transition-state theory on PBEsol with r²SCAN+rVV10's prefactor predicts that a Zn adatom on Au(100) (remark: the same calculation in r2SCAN+rVV10 missed its lab check on barriers) has a surface-diffusion hop rate per path, lowest-barrier direction, 25 °C of 23 s⁻¹, a surface-diffusion hop rate per path, lowest-barrier direction, 100 °C of 4500 s⁻¹, a surface-diffusion hop rate per path, lowest-barrier direction, 250 °C of 1.8e+06 s⁻¹ and a surface-diffusion hop rate per path, lowest-barrier direction, 400 °C of 5.1e+07 s⁻¹.
ωB97X-D3(BJ) predicts that the transition state of the gas-phase silylation Co(Me-amd)2 + SiH4 → Co(Me-amd)(SiH3) + HMe-amd (quartet path; HMe-amd: N,N'-dimethylacetamidine, Me-amd: N,N'-dimethylacetamidinate) has a breaking Co–N bond length of 1.98 angstrom, a Mayer bond index of the breaking Co···N bond of 0.68, a breaking H–Si bond length of 1.79 angstrom, a Mayer bond index of the breaking H···Si bond of 0.48, a length of the developing cobalt–silicon bond of 2.55 angstrom and a Mayer bond order of the forming Co-Si bond of 0.48.
harmonic transition-state theory on optB88-vdW//rev-vdW-DF2 predicts that the reaction CHCCHCHCHCC* + O* → CCCHCHCHCC* + OH* on the Rh(100) surface (remark: the same calculation in rev-vdW-DF2 missed its lab check on barriers) has a common logarithm of the rate constant of the forward reaction in s⁻¹ per site, at 200 °C and unit coverages of -0.4, a common logarithm of the rate constant of the forward reaction in s⁻¹ per site, at 300 °C and unit coverages of 1.9, a common logarithm of the rate constant of the forward reaction in s⁻¹ per site, at 400 °C and unit coverages of 3.5 and a log₁₀(k_−1/s⁻¹), reverse step, per site with θ = 1 for each reacting adsorbate, T = 300 °C of 4.3.
HSE06 on r²SCAN geometries predicts that an O atom (bonded to 2 In and 1 Ga; 2.44 Å from the defect) at interstitial H (charge +1; as a hydroxyl; nearest metals Ga at 2.4 Å, Ga at 2.5 Å, Ga at 3.2 Å, Ga at 3.2 Å and In at 3.5 Å) in amorphous 2:3:1 indium-gallium-zinc oxide (remark: such values missed their lab check; a learned potential made the glass; includes a lasting rearrangement of the glass) has a ¹⁷O quadrupole coupling C_Q (eQV_zz/h) of 6.84 MHz.
r²SCAN+rVV10 gives clean monoclinic ZrO₂(1̄11) substrate after SF₄ adsorption (non-dissociative adsorption, θ = 0.75 nm⁻²) (remark: at best metastable, as a reacted form is lower in r2SCAN+rVV10) a closest bonding distance of adsorbate F to surface Zr of 2.19 angstrom and a largest S-F bond length change, adsorbed minus free molecule of 0.268 angstrom.
LAK on r²SCAN geometries predicts that an O atom (bonded to 1 Ga and 2 Zn; 3.44 Å from the defect) at interstitial H (charge -1; as H on metal; nearest metals Zn at 1.7 Å, Ga at 1.7 Å, Zn at 2.5 Å, Zn at 2.9 Å and Zn at 3.1 Å) in amorphous 1:3:6 indium-gallium-zinc oxide (remark: such values missed their lab check; a learned potential made the glass; usually not the lowest form at this charge; the sign means little, as η is near 1) has a ¹⁷O quadrupole coupling C_Q (eQV_zz/h) of 2.52 MHz.
RPBE//r²SCAN+rVV10 predicts that initially bare Si(100), with buckled dimers (p(2×2)), after adsorbing 5.1 HCl per nm² (1.18 nm² cell) (remark: a rebuilt layer, which a real surface needn't reach; r2SCAN+rVV10 missed its lab check on level shifts) has a ΔE_vac vs. the unmodified surface (referenced to the potential deep in the slab) of 0.39 eV.
r²SCAN+rVV10 gives the band of the bend of CH bonded to two C and Ru (mixed with the C-C stretch of CH bonded to two C and Ru; the 3rd highest in wavenumber of 5 such; 2 modes per cell) at the reacting site before the step O-Ru(C5H5)* + H2O + H2O → O-Ru(OH)* + CpH + H2O (earlier: RuCp2 binds at O-H and loses Cp as CpH) on α-cristobalite SiO2(101) with 4.9 single silanols per nm² (1.6 nm² cell) (remark: not checked against measurements) an IIR per cell (E ⊥ surface) of 4.1 km/mol.
PW6B95-D3(BJ)//ωB97X-D3(BJ) gives the protonolysis reaction SiHCl₃(g) + (CH₃)₃CNH₂(g) → SiHCl₂NHC(CH₃)₃(g) + HCl(g) (remark: the same calculation in ωB97M-V missed its lab check on activation energies) a Δ‡H at 298 K (singlet PES, referenced to separated reactants) of 28.3 kJ/mol.
HSE06 predicts that a Si interstitial defect (Siᵢ) in GaAl₃P₄ [P4̄3m] (ordered alloy, elemental reference states for all atomic chemical potentials) (remark: a lower state may be missing; the guest may have taken a host atom's site; not checked against measurements) has a defect formation energy at the valence band maximum (q = +4) of 0.49 eV.
ωB97M-V/SMD//B3LYP-D4 predicts that the first intermediate in the aqueous cleavage of the Si-O bond of Si(OH)3-OGe(OH)3 (a cluster model of SiGe's oxide) by HF with H3PO4 (3 further explicit waters, etchant at 1 mol/L, its parts already together, associative path; at this point: adduct) has a Si-O Wiberg bond order (bond to the leaving group) of 0.51, an intrinsic atomic orbital partial charge on the central silicon atom of 1.92 e, an IAO charge on the leaving O of -0.95 e and a Si-F Wiberg bond order (new bond) of 0.50.
r²SCAN ΔSCF on r²SCAN+rVV10 geometries gives a surface O atom (bonded to 2 Hf, and to Si of the adsorbate; 0.4 Å below the adsorbate-free surface's top heavy atom) beside intact adsorbed SiF4 on fluorinated (001)-oriented m-HfO₂ slab with 7.6 bridge-bonded F atoms per nm² (adsorbate coverage of 0.95 per nm²) (remark: its lab check passed, but had no case like this; one of several forms of this termination; the surface is metastable, as it has a lower form; at best metastable, as a reacted form is lower) an EB(O 1s) (adsorbate-free surface E_vac = 0, calibrated to one experimental line) of 537.55 eV, an O 1s BE shift from the substrate signal of 1.11 eV, an O 1s CLS in the initial-state approximation, relative to the substrate peak of 0.24 eV and a relaxation contribution to the O 1s chemical shift with respect to the substrate peak of 0.87 eV.
TASK on r²SCAN geometries gives crystalline BP (F-43m) containing 3.12 Si_B impurities per hundred B sites (1.3×10²¹ cm⁻³) (periodically doped with neutral impurities, r2SCAN cell parameters from before doping, excluding SOC) (remark: the same calculation in HSE06 missed its lab check) a Fermi level position above the VBM of 1.715 eV, a m*_opt (electrons) of 0.394 mₑ and a bare free-carrier plasmon energy of 2.16 eV.
r²SCAN ΔSCF on r²SCAN+rVV10 geometries gives a surface Ga atom (bonded to 3 As, and to Cl of the adsorbate; 0.3 Å below the adsorbate-free surface's top heavy atom) beside reacted Si2Cl6 (split into Cl5Si2 (on As) and Cl (on Ga)) on bare GaAs (110) substrate (adsorbate coverage of 0.74 per nm²) (remark: its lab check passed, but had no case like this; other products may be lower) a Ga 2p3/2 BE shift from the substrate signal of 0.16 eV, a Ga 2p3/2 CLS in the initial-state approximation, relative to the substrate peak of -0.19 eV and a relaxation contribution to the Ga 2p3/2 chemical shift with respect to the substrate peak of 0.35 eV.
LAK on r²SCAN geometries gives a Zn atom (bonded to 4 O; 2.20 Å from the defect) at an O vacancy holding one H (charge +1; as H on metal; the missing O was bonded to 2 In and 2 Zn; nearest metals Zn at 2.2 Å, Zn at 2.3 Å, In at 2.3 Å, In at 2.6 Å and In at 3.0 Å) in amorphous In-Zn-O with In:Zn = 2:1 (remark: such values missed their lab check; a learned potential made the glass) a C_Q (e²qQ/h) of ⁶⁷Zn of 25.6 MHz.
optB88-vdW//rev-vdW-DF2 predicts that COOH adsorbed on Mo(110) precovered with 4.5 N(CH3)2 per nm² (1.12 nm² cell) (remark: the same calculation in rev-vdW-DF2 missed its lab check on clean surfaces; the layer rearranges into a higher form than its reference, and a lower one may exist) has a ΔE_form with H₂O, CH₄ and H₂ gases as the energy reference of 0.88 eV and an adsorption energy relative to that on the clean surface (positive = destabilized) of 0.37 eV.